Computed values

compound, space group, functional, mass per unit volume [g/cm3], formation energy with respect to competing phases [meV atom⁻¹]
triclinic BrCl2I3NbTl, #1, vdW-DF-cx, 4.83, 34